DFT results

DFT-PBE predicts that a (10$\bar{1}$0) slab of CuAl$_{2}$ [P$\bar{3}$m1] (t$_{film}$ = 10.0 Å) has a γ$_{surf}$ of 1.06 J/m².

DFT-PBEsol gives a neutral Mg vacancy (next to 3 S and 1 Se) in Mg2Zn3S4Se [Cm] (30-atom cell, from the pure elements) a defect formation enthalpy ΔH$_{f}$ of 5.43 eV.

DFT-PBEsol predicts that the (010) surface of brannerite-type CdV2O6 [C2/m] (5.3 Å film) has a γ$_{surf}$ of 0.65 J/m².

DFT-r2SCAN gives A15 Nb$_{3}$Ge [Pm$\bar{3}$n] (remark: doubtful) a D(E) averaged from about 0.4 eV below to about 0.4 eV above E$_{F}$ of 0.967 states/eV per atom.

r2SCANh predicts that Ga$_{9}$In$_{2}$AlSe$_{3}$S$_{9}$ [P31m] (remark: doubtful: it includes the strain energy of another functional's geometry) has a formation energy referenced to the P3m1 phases of InGa$_{3}$SeS$_{3}$ and AlGa$_{3}$SeS$_{3}$ of -7.478 meV atom⁻¹.

DFT (LDA) predicts that SnGeCSi$_{5}$ [Cm] has a D(E) averaged from about 0.4 eV below to about 0.4 eV above E$_{F}$ of 0.157 states/eV per atom.

optB88-vdW gives a (110) slab of zinc-blende SnC [F$\bar{4}$3m] (hydrogen-terminated film, 9.0 Å thick) an ionization potential (IP) of 4.79 eV.

DFT-PBEsol gives a (001) slab of Fe$_{2}$BaSe$_{3}$ [Pnma] (t$_{film}$ = 4.5 Å) (remark: not the ground state) an ionization potential (IP) of 4.76 eV.